| Compound | Symmetry | System | Method | Remark | Vacuum work function [eV] |
|---|---|---|---|---|---|
| (001)-oriented Ag2 Ca4 Sr1 surface | P2_1/m | film thickness 8.2 Å | PBEsol | - | 2.65 |
| (11-20)-oriented Bi2 Pt1 Se1 surface | R-3m | film thickness 7.9 Å | PBEsol | - | 4.36 |
| (110)-oriented Mn2 V1 Zn1 surface | P4/mmm | film thickness 4.1 Å | EV93 | doubtful | 4.09 |
| (11-20)-oriented Mo1 N1 Ta1 surface | R3m | film thickness 5.9 Å | rev-vdW-DF2 | - | 3.54 |
| Al2 Ca1 Pt1 | - | (11-20) surface slab, film thickness ~9 Å, plane indexed on the ordered lattice, Mg replacing the outermost Al atoms | r2SCAN | - | 3.56 |
| Ge1 Se1 Te1 | Pmm2 | 2D form, 3 monolayers | r2SCAN+D3(BJ) | doubtful | 4.59 |
| Ge1 Te4 Y5 | - | (001) surface slab, ≈9 Å thick, Y → Sc substitution at the outermost Y sites | PBEsol | - | 3.53 |
| (110)-oriented Co2 Mg1 Nb1 surface | P4/mmm | film thickness 8.6 Å | PBEsol | - | 4.33 |
| Al2 Ga1 Hf3 Ni1 Pd2 | - | (010) surface slab, ~12 Å thick ({10-10} of the parent hexagonal lattice), outermost Pd replaced by Au | MGGAC | - | 4.35 |
| (001)-oriented Co1 Ti1 surface | Cmcm | film thickness 6.0 Å | HSE06 | - | 4.34 |
| (010)-oriented In5 Pd6 Zn1 surface | C2/m | film thickness 13.7 Å | r2SCAN | - | 4.52 |
| Hf1 Se2 Ta1 Te2 | P2/m | 2D form, 1 monolayer | HSE06+D3(BJ) | doubtful | 4.61 |
| (10-10)-oriented Co3 Pt2 Rh1 surface | P-3m1 | film thickness 9.2 Å | SOGGA | - | 4.95 |
| (110)-oriented Co3 Fe5 Ni1 Pd1 surface | P4mm | film thickness 3.8 Å | r2SCAN | - | 4.71 |
| W2Si | Fddd | (010) surface, 8.4 Å film | HSE06 | - | 4.26 |
| (110)-oriented Cr1 Rh2 Te4 surface | C2/m | film thickness 3.8 Å | r2SCAN | doubtful | 4.47 |